Sr3Pd2As3(010) surface [#63], 11.2 Å film by PET-MAD-S 1.6 (machine-learned potential) -> γ_surf 0.62 J m-2
Sr4CuAg3Zn2 [#8] by r2SCAN -> average DOS within approximately ±0.4 eV of the Fermi level 0.506 states/eV per atom, highest zone-center phonon frequency of the computed cell 200.4 cm⁻¹, enthalpy of mixing ΔH_mix from the Immm end members Sr2Cu2Zn and Sr2Ag2Zn 2.112 meV atom⁻¹
ScInSe3 [#36] by r²SCAN+D3(BJ) -> mh* (harmonic average over directions) 0.527 m_e
Ga5Al3Se5S3 [#156], iodine incorporated on the sulfur sublattice (site 2 of 3), 11.1% I by HSE06+D3(BJ) -> calculated largest eigenvalue gap in the neighborhood of the Fermi level 1.661 eV, calculated energy gap between occupied and unoccupied states 0.000 eV
SrMg2Pt [R3m] by HSE06 -> average DOS within approximately ±0.2 eV of the Fermi level 0.465 states/eV per atom, average vF 7.143 10⁵ m/s
La5Pd2Au [#140], neutral antisite palladium on the gold sublattice, 32-atom cell, from the pure elements by PBEsol -> ΔEf 0.19 eV
Mg7In2(11-20) surface [#162], 11.0 Å film by MS0 -> vacuum work function 3.60 eV
Pd5Cu2Sb [#69], neutral antisite antimony on the palladium sublattice (site 2 of 3), 32-atom cell by r²SCAN+SOC -> average DOS within approximately ±0.4 eV of the Fermi level 0.433 states/eV per atom
CrTiCN(110) surface [#99], 10.4 Å film by r2SCAN -> average DOS within approximately ±0.2 eV of the Fermi level 0.359 states/eV per atom, electron spin polarization in an energy window around EF 48.89 %, maximum site-projected spin moment 2.509 μB
Y3CoNi2 [#123], neutral antisite cobalt on the yttrium sublattice (next to 8 Ni), 24-atom cell, from the pure elements by PBEsol -> ΔEf 2.17 eV
YScSe2 [#166], sulfur incorporated on the selenium sublattice, 1 in 14 by LDA (remark: doubtful: it includes the strain energy of another functional's geometry) -> substitution energy -0.92 eV
Hg2SeTe [P-4m2], (100) surface, 15.7 Å film by LDA (remark: doubtful: it includes the strain energy of another functional's geometry) -> γ_surf 0.27 J m-2
Ca2Pd3AuSi4 [#115], cadmium incorporated on the gold sublattice, 1 in 4 by PET-OMat-S (machine-learned potential) -> substitution energy 0.94 eV
Ag2SO3 [#14], gallium incorporated on the sulfur sublattice, 1 in 8 by WC -> net μ_spin per cell 0.963 μB, maximum site-projected spin moment 0.205 μB
Ni2AgZnF8 [#65], neutral antisite silver on the nickel sublattice, 24-atom cell by r2SCAN (remark: not the ground state) -> mean radial displacement of the defect's first coordination shell (positive outward) 0.185 Å, max. displacement of host atoms 0.262 Å
CaIrO4(010) surface [#14], 5.1 Å film by HSE12s -> magnetization M 0.17 μB per atom
Ag2Cu7 [#148], gold incorporated on the copper sublattice (next to 6 Ag and 6 Cu), 1 in 28 by HSE06 (remark: doubtful: it includes the strain energy of another functional's geometry) -> substitution energy -0.12 eV
β-B3Si, chlorine incorporated on the boron sublattice (site 2 of 4), 1 in 48 by PBEsol -> substitution energy 5.40 eV
Mo2STe3, two-dimensional (2D) nanosheet by r²SCAN+D3(BJ)-ATM (remark: doubtful) -> ionization potential 5.39 eV
Au2Al(110) surface [#36], 9.6 Å film by r2SCAN -> average DOS within approximately ±0.2 eV of the Fermi level 0.257 states/eV per atom
OsO2Cl2 [#139], two-dimensional (2D) nanosheet, 3 layers by PBEsol+SOC -> maximum absolute m_orb over all atomic sites 0.007 μB
TaRhCu3Ni [#160] by MACE-MPA-0 (machine-learned potential) -> Voigt–Reuss–Hill shear modulus 86.69 GPa, Young's modulus (Voigt–Reuss–Hill average) 227.4 GPa, highest zone-center phonon frequency of the computed cell 350.7 cm⁻¹, enthalpy of mixing ΔH_mix from the F-43m end members TaRhNi4 and TaRhCu4 5.487 meV atom⁻¹, VRH Poisson's ratio 0.311, longitudinal sound velocity vl (polycrystalline) 5.216 km/s
LaIrPdGa2 [#129] by HSE06 -> average DOS within approximately ±0.4 eV of the Fermi level 0.600 states/eV per atom
Ti3Pt2Ga [P4/mmm], Hg substituting for Ga, 1 in 4 by r2SCAN -> substitution energy 1.16 eV
Hf6MoAl(100) surface [#139], 4.5 Å film by PBEsol -> vacuum work function 4.12 eV
TaCo2Ni, (0001) thin film, about 12 Å thick (on the ordered crystal's own axes), with Ir for the outermost Co by r2SCAN (remark: doubtful) -> vacuum work function 5.37 eV
CaFeCoC2 [I-4m2], (100) surface, 6.8 Å film by HSE06 -> ionization potential 4.21 eV
MnAl [#221], lithium incorporated on the manganese sublattice, 1 in 16 by PBEsol -> average DOS within approximately ±0.4 eV of the Fermi level 0.927 states/eV per atom, electron spin polarization in an energy window around EF -69.65 %, net μ_spin per cell 27.87 μB, maximum site-projected spin moment 2.347 μB
MgZnSi2O6(001) surface [#15], 9.9 Å film by HISS -> ionization potential 8.32 eV
MgPd8 [#139] by PET-OMat-S (machine-learned potential) -> Voigt–Reuss–Hill shear modulus 41.73 GPa, Young's modulus (Voigt–Reuss–Hill average) 114.3 GPa, elastic modulus C11 223.4 GPa, elastic modulus C12 85.45 GPa, elastic modulus C13 130.3 GPa, elastic modulus C33 171.3 GPa
InAlSbAs(11-20) surface [#156], 17.3 Å film by PBEsol -> calculated band gap Eg 0.56 eV
MoWRh4 [P-1] by r2SCAN -> average volume per atom 14.2 Å3/atom